Q: What does PET-OMat-S (machine-learned potential) give for tetragonal AgGaS<sub>2</sub> (+1.6% biaxial strain in the (110) plane)?
A: The energy difference ΔE with respect to the unstrained lattice is 3.553 meV per atom and the average in-plane stress (tensile positive) is 1.595 GPa.

Task: estimate the SevenNet-l3i5+D3(BJ) (machine-learned potential) result for HfZrPdS6 [P1] (+1% biaxial strain in the (010) plane).
Answer: energy difference ΔE with respect to the unstrained lattice 1.796 meV per atom and average in-plane stress (tensile positive) 1.389 GPa

Q: What does PET-MAD-S 1.6 (machine-learned potential) give for pavonite (AgBi<sub>3</sub>S<sub>5</sub>) (+1.5% biaxial strain in the (100) plane)?
A: The energy difference ΔE with respect to the unstrained lattice is 2.016 meV per atom and the average in-plane stress (tensile positive) is 0.847 GPa.

Q: What does MACE-MPA-0 (machine-learned potential) give for intermetallic Rh<sub>8</sub>Au [I4/mmm] (-3% biaxial strain in the (001) plane, other dimensions held)?
A: The energy difference ΔE with respect to the unstrained lattice is 50.84 meV per atom and the average in-plane stress (tensile positive) is -20.75 GPa.

Task: estimate the HSE06 result for W5Co [Cmmm] (-1.5% uniaxial strain along [100]) (remark: doubtful).
Answer: energy difference ΔE with respect to the unstrained lattice 4.485 meV per atom and stress along the uniaxial loading direction (positive for tension) -6.315 GPa

Q: What does PBEsol give for beta-UCdO<sub>4</sub> (+1.6% uniaxial strain along [001])?
A: The energy difference ΔE with respect to the unstrained lattice is 2.789 meV per atom and the stress along the uniaxial loading direction (positive for tension) is 3.978 GPa.

Task: estimate the r2SCAN+D3(BJ) result for WMo<sub>2</sub>S<sub>2</sub>Te<sub>4</sub> [P3m1] (+2% uniaxial strain along [11-20]).
Answer: energy difference ΔE with respect to the unstrained lattice 4.114 meV per atom and stress along the uniaxial loading direction (positive for tension) 2.826 GPa

Task: estimate the r2SCAN+D3(BJ) result for Ga<sub>3</sub>AlTeSe<sub>3</sub> [P3m1] (+1% biaxial strain in the (0001) plane).
Answer: energy difference ΔE with respect to the unstrained lattice 1.775 meV per atom and average in-plane stress (tensile positive) 1.100 GPa

Task: estimate the MACE-MPA-0+D3(BJ) (machine-learned potential) result for Ga4Se3S [P63mc] (-1.2% uniaxial strain along [1-100]).
Answer: energy difference ΔE with respect to the unstrained lattice 0.950 meV per atom and stress along the uniaxial loading direction (positive for tension) -1.067 GPa

Task: estimate the PET-MAD-S 1.6+D3(BJ) (machine-learned potential) result for ZrS<sub>3</sub> (zirconium sulfide) [P2<sub>1</sub>/m] (+6.75% shear strain between [001] and [010]).
Answer: energy difference ΔE with respect to the unstrained lattice 6.053 meV per atom and shearing stress 1.318 GPa

Task: estimate the CHGNet 0.3.0 (machine-learned potential) result for Ti<sub>2</sub>ZnN MAX phase (+2% biaxial strain in the (0001) plane, other dimensions held).
Answer: energy difference ΔE with respect to the unstrained lattice 8.721 meV per atom and average in-plane stress (tensile positive) 5.202 GPa

Q: What does r2SCAN give for intermetallic TaW<sub>5</sub>Mo<sub>4</sub> [P4/mmm] (+3% biaxial strain in the (001) plane)?
A: The energy difference ΔE with respect to the unstrained lattice is 44.48 meV per atom and the average in-plane stress (tensile positive) is 14.51 GPa.